Formula & Space group & System & Theory & Result & experiment \\
\hline
(110)-oriented cubic Fr2TlRhF6 surface & #225 & 9.8 Å slab & r2SCAN+SOC & theoretical lowest direct band-gap energy E_dir 1.505 eV & - \\
monoclinic YRh2Pt & #12 & neutral Pt vacancy (site 2 of 2), supercell of 36 atoms & r2SCAN & electronic density of states near the Fermi level (within about 0.4 eV) 0.692 states/eV per atom & - \\
trigonal Mg2Al2Se3Te2 & #164 & sheet, 1 layer thick & r2SCAN+D4 & electron affinity χ 2.89 eV & - \\
trigonal TaMoSi2C4 & #156 & W substitutional on Mo, 1 of 4 replaced & HSE06 & electronic density of states near the Fermi level (within about 0.4 eV) 0.254 states/eV per atom & - \\
hexagonal GaTe & #194 & Fe substitutional on Ga, 1 of 16 replaced & HLE17 & electronic density of states near the Fermi level (within about 0.4 eV) 0.158 states/eV per atom; DOS spin polarization near E_F -31.36 %; total magnetic moment per cell 3.217 Bohr magnetons; largest on-site spin moment 3.176 Bohr magnetons & - \\
trigonal HfPt2S3Se3 & #156 & Te substitutional on Se (site 2 of 3), 1 of 12 replaced & PET-OMat-S+D3(BJ) (machine-learned potential) & ΔE_sub 0.87 eV & - \\
Ir3S8 & R-3 & - & PET-MAD-S 1.6 (machine-learned potential) & formation energy -0.48 eV/atom & - \\
orthorhombic Ta5B2P & #69 & - & TM & electronic density of states near the Fermi level (within about 0.4 eV) 0.214 states/eV per atom & - \\
A15 V3Au & - & Mo substitutional on Au, 1 of 8 replaced & r2SCAN & unit-cell edge length a 4.837 Å; doped-site bond distance d_avg, averaged over the 12 nearest neighbours 2.664 Å; relative change in volume per atom -0.171 % & - \\
orthorhombic Ga4Sb3As & #38 & - & HLE17 & theoretical band gap E_g 0.00 eV & GaAs0.25Sb0.75 (alloy, F-43m): band gap = 0.68 eV (polycrystal, 300 K, optical) \\
V2WMoTe8 & P3m1 & neutral Mo vacancy, 48-atom cell & r2SCAN+rVV10 & largest on-site spin moment 1.248 Bohr magnetons & - \\
orthorhombic Ca2Pt3AlSi4 & #21 & Ni substitutional on Pt (4-fold site), 1 of 9 replaced & OFR2 & electronic density of states near the Fermi level (within about 0.4 eV) 0.369 states/eV per atom & - \\